Simulation summary

ordered Hf1.5Zr0.5N (No. 38), -0.75% biaxial strain parallel to (100)
functional: PBE
volume: 15.5 Å³/atom

As2CoLi2Mn (No. 115), uniaxial [100] strain of -0.8%
functional: PBE
remark: doubtful
density of states within about 0.2 eV of the Fermi level: 0.615 states/eV per atom
spin polarisation near the Fermi level: -9.50 %
largest spin moment on one atom: 2.424 μB
energy relative to the unstrained cell: 0.416 meV/atom
uniaxial stress, positive in tension: -0.715 GPa